Simulation summary

## Si: the Si(001) surface with 1 B, 2 P and 1 H added, structure 52a1a5
PBEsol results
energy from the start: -1.55 eV